Simulation summary

Task: estimate the optB88-vdW result for the neutral $\mathrm{V_{In}}$ defect (4-fold site) in Sr$_3$In$_7$Ga$_4$ (P$\bar{1}$) (28-atom cell).
Answer: density of electronic states g(E) within roughly 0.4 eV on either side of the Fermi level 0.389 states/eV per atom